| Compound | Space group | Method | Remark | Total magnetic moment per atom [μB/atom] |
|---|---|---|---|---|
| intermetallic MnPd | R-3m | PW91 | not the ground state | 2.16 |
| chromium sulfide CrS2 | P-3m1 | r2SCAN+rVV10 | - | 0.72 |